junction between Zn0.25Cd0.5Mg0.25S and Hg0.1875Mg0.8125S on a (001) Hg0.1875Mg0.8125S substrate
functional: HSE06 with spin–orbit coupling
electron barrier from the first layer into the second: 0.131 eV
hole barrier from the first layer into the second: 0.238 eV
calculated first layer's gap: 2.831 eV
calculated second layer's gap: 3.200 eV